DFT results

* Mn2Au2O5 (C2/m): r2SCAN+U volume 13.6 Å³/atom